Simulation summary

| Compound | Symmetry | Theory | Result |
|---|---|---|---|
| La3Ni2Si2N3 | I4/mmm | r2SCAN | states at the Fermi level 0.37 per eV per atom |
| SrBrCl | P2_1/m | r²SCAN+rVV10 | mean electron effective mass 0.38 electron masses |